Computed values

crystal; space group; system; theory; computed minimum direct energy gap [eV]; lab value
(10-10)-oriented 4H-CSi surface; -; slab thickness 8.0 Å, H-passivated; PBEsol; 2.630; bulk CSi (3C, F-43m): smallest direct gap 6.0 eV (298 K)
GeHSn; -; sheet; LDA; 0.465; -
1T-SnSe2; P-3m1; -; GLLB-SC; 1.342; smallest direct gap 1.62 eV (CdI2 type (C6), direct transition, optical absorption)
1T-HfS2; -; sheet, 2 ML; HSE06; 2.932; -